crystal & system & functional & remark & ΔE of reaction with adsorbates at infinite separation [eV] \\
\hline
reaction Ru(Me-amd)2(CO)* → Ru(Me-amd)2* + CO* on Ru(10-11) & Me-amd: N,N'-dimethylacetamidinate & rev-vdW-DF2 & this method puts whole depositions too far uphill & -0.59 \\